Calculated properties

low-density a-InGaZnO₄ (ρ = 5.53 g/cm³), Ga atom (bonded to 4 O; 3.18 Å from the defect) at interstitial H (charge -1; as H on metal; nearest metals Zn at 1.6 Å, Zn at 2.0 Å, Zn at 2.6 Å, Ga at 3.1 Å and Ga at 3.2 Å) by r2SCAN meta-GGA (remark: not checked against measurements; a learned potential made the glass; usually not the lowest form at this charge; without the cell's charged background, about 0.2 eV higher per unit of positive charge; with the core hole its sign may differ) → initial-state Ga 1s binding-energy shift (relative to its element's mean in the defect-free film) -0.16 eV, initial-state Ga 1s binding-energy shift (relative to the same atom without the defect) -0.11 eV
pseudomorphic Al0.25Ga0.75N on GaN(0001), Ga atom (bonded to 3 N at 1.93 to 1.94 Å; 2.0 Å from the defect's centre; 1.6 Å into the GaN from the interface at the N face (000-1) of GaN) at an N vacancy (charge +1; 0.9 Å into the GaN from the interface at the N face (000-1) of GaN) in a stack by HSE06 hybrid DFT (remark: one small model of the interface; the alloy is an ordered stand-in) → intrinsic-atomic-orbital (IAO) charge of Ga (ground state) 0.68 e
alpha-quartz silica, P_Si, charge 0, spin 1/2, about C2 symmetry, nucleus: O with 1 Si at 1.62 Å and 1 P at 1.67 Å, 1.67 Å from the atom with the most spin, mean of 2 alike by PBEsol on HSE06 geometries (remark: this charge is never the stable one) → isotropic ¹⁷O hyperfine coupling a -136 MHz, axial ¹⁷O hyperfine coupling b (A∥ = a + 2b) -27.9 MHz, quadrupole coupling eQVzz/h of ¹⁷O -5.80 MHz, net spin on the atom (in its Voronoi cell) 0.177 electrons
non-crystalline In-Ga oxide of metal composition In:Ga = 1:1, In atom (bonded to 5 O; to 6 O without the defect; 2.03 Å from the defect) at an O vacancy (charge 0; the missing O was bonded to 2 In and 1 Ga; nearest metals Ga at 1.7 Å, In at 1.9 Å, In at 2.0 Å, Ga at 3.7 Å and In at 3.7 Å) by r2SCAN meta-GGA (remark: not checked against measurements; a learned potential made the glass; the structure isn't a minimum in HSE06; with the core hole its sign may differ) → initial-state In 1s binding-energy shift (relative to its element's mean in the defect-free film) 0.07 eV, initial-state In 1s binding-energy shift (relative to the same atom without the defect) 0.57 eV
Rh(CH₂CHCH₂)₂(CH₂CHCH)* → Rh(CH₂CHCH₂)₂* + CH₂CHCH* on Al/Rh-terminated RhAl(110) by r²SCAN+rVV10//rev-vdW-DF2 (remark: this method puts whole depositions too far uphill) → reaction energy (each species adsorbed separately) -0.38 eV
alpha-alumina (space group R3̄c), Ga_Al–F_O center, charge +1, atom: F with 3 Al at 1.92 to 2.18 Å and 1 Ga at 2.27 Å, part of the defect by PBEsol ΔSCF on r²SCAN geometries (remark: such values missed their lab check, which had only other elements) → core-level F 1s binding-energy shift (relative to F on O's site at charge +1) -0.20 eV
non-crystalline In-Ga oxide of metal composition In:Ga = 1:2, O atom (neighbours Ga at 1.85 Å (which has 4 O), Ga at 1.88 Å (4 O), In at 2.09 Å (5 O); 2.36 Å from the defect) at interstitial H (charge 0; as H on metal; nearest metals Ga at 2.0 Å, Ga at 2.7 Å, Ga at 2.8 Å, Ga at 3.0 Å and Ga at 3.1 Å) by HSE06 on r²SCAN geometries (remark: a learned potential made the glass; this form is never the stable one in HSE06) → isotropic ¹⁷O hyperfine coupling -38.2 MHz, principal ¹⁷O hyperfine value (smallest in size) -29.8 MHz, principal ¹⁷O hyperfine value (middle in size) -30.3 MHz, principal ¹⁷O hyperfine value (largest in size) -54.5 MHz
V_O near the a-ZrO₂/a-Al₂O₃ interface, 0.9 Å into the amorphous Al2O3 from interface 1, at a site bonded to 2 Al + 1 Zr by TASK (remark: one site in one model; shallow levels aren't counted; includes a wider rearrangement of the stack; a lower structure may be missing) → stable charge with the Fermi level at the VBM of amorphous ZrO2 2 e, stable charge with the Fermi level at the CBM of amorphous ZrO2 0.00 e
sinoite (disilicon dinitride oxide), Hᵢ–V_O center, charge -2, spin 1/2, about C1 symmetry, nucleus: N with 3 Si at 1.70 to 1.83 Å, 3.46 Å from the atom with the most spin by r²SCAN on HSE06 geometries (remark: in a test radical the isotropic part was over 25% off the all-electron value) → isotropic ¹⁴N hyperfine coupling a 42.6 MHz, axial ¹⁴N hyperfine coupling b (A∥ = a + 2b) 1.81 MHz
reaction RuOBr(g) + e⁻ → RuO(g) + Br⁻(g) by CCSD(T)//ωB97X-D3(BJ) (remark: not checked against measurements; some of this molecule's thresholds have a large triples correction; a ground state's spin is unsure) → thermochemical threshold energy at 0 K -0.17 eV
gas-phase reaction CH3CH2CHCH2 → CH2CHCH2 + CH3 by a collision-limit estimate on ωB97M-V//PBE0-D3(BJ) with Lindemann falloff (remark: not checked against measurements) → log10 of an upper bound on the rate constant in s⁻¹ (300 °C, in 100 Pa of N2) -10.2
Al_Hf in a stack of (010)-oriented m-HfO₂ between (001)-oriented TiN electrodes, 3.3 Å from the electrode's outer plane at interface 1, in the monoclinic HfO2, at a site bonded to 7 O, 9.4×10¹³ per cm² by HSE06 hybrid DFT (remark: one site in one model; a hybrid's energy for a metal is a doubtful reference; not checked against measurements) → formation energy at the electrode's Fermi level (against fcc Al and hcp Hf) 1.24 eV
hydroxylated (1̄11) face of monoclinic-phase HfO₂ bearing 2.3 terminal and 2.3 bridging OH groups per square nanometer, surface Hf atom (bonded to 6 O, and to O of the adsorbate; 1.6 Å below the adsorbate-free surface's top heavy atom) beside the adsorbed product of the step O-Hf(MeCp)2(OMe)* + H2O → O-Hf(MeCp)2(OH)* + MeOH (earlier: Hf(MeCp)2Me(OMe) binds at O-H and loses Me as CH4), coverage 0.76 per nm² by PBEsol ΔSCF on r²SCAN+rVV10 geometries (remark: its lab check passed, but had no case like this; the product may have lower forms; less sure for a transition metal in a compound) → core-level Hf 4f7/2 binding-energy shift (relative to the substrate's own line) 0.13 eV
amorphous In-Ga-Zn-O (In:Ga:Zn = 1:3:6), O atom (bonded to 1 In, 2 Ga and 1 Zn at 1.84 to 2.11 Å), defect-free, quenched sample 3 by LAK on r²SCAN geometries (remark: such values missed their lab check; a learned potential made the glass) → quadrupole coupling C_Q of ¹⁷O 2.93 MHz
silicon carbide (SiC) (space group P6₃mc), interstitial sodium atom at a (0001) fault with stacking sequence (4,1), 4H polytype, Zhdanov numbers counted towards the Si face, charge +1, relative to its lowest site in the bulk on the polar fault's lower-energy side by HSE06 on r²SCAN geometries (VASP) (remark: not checked against measurements; uncertain by about 0.005 eV from the potential step across the fault) → site energy (0.9 Å from the fault's middle towards the anion face, beside 4 C) 1.457 eV, site energy (3.7 Å from the fault's middle towards the cation face, beside 3 C and 3 Si) 0.121 eV
bare Cu(111) slab, reaction HfCl4 → HfCl3* + Cl* at a full inhibitor layer of pyrrole (bound by pyrrole → C4H4N* + ½ H2; 4.0 per nm²), less one molecule per cell,, 1.48 nm² cell by r²SCAN+rVV10 (remark: not checked against measurements; an unconfirmed saddle; the inhibitors move aside, over an unknown barrier) → transition-state energy (relative to the separated reactants) -1.04 eV, activation barrier (from the adsorbed state) 1.08 eV, shift of the transition-state energy by the inhibitor (inhibited less uninhibited surface, each at its best site) 0.07 eV